First-principles data

r²SCAN run on 4H-silicon carbide, Zn-for-Si substitution (ZnSi), 4H polytype, silicon h site, -1 charge state with 1 unpaired spin (remark: rough, as its electronic state depends on the k-points) finished: nearest-neighbor Zn–C distance = 2.00 Å, spring constant for stretching between zinc and the closest carbon atom = 7.4 eV/Å², interatomic distance r(Zn–C) to the 2nd through 3rd closest C atoms = 2.01 Å, Zn–C stretching force constant for the 2nd to 3rd nearest C atoms = 6.5 eV/Å², separation between zinc and its 4th closest neighboring carbon atom = 2.13 Å, spring constant along the line from zinc to the 4th closest carbon atom = 2.0 eV/Å²
RPBE//r2SCAN+rVV10 run on amorphous HfOF2, reaction Hf* + 4 F* + 2 HI(g) → Hf vacancy + HfF2I2(g) + 2 HF(g) at a top Hf atom (originally bonded to 6 F), 1.39 nm² cell (remark: r2SCAN+rVV10 missed its lab check on which materials etch; one site of one small amorphous model) finished: ΔE_overall per atom removed = 1.48 eV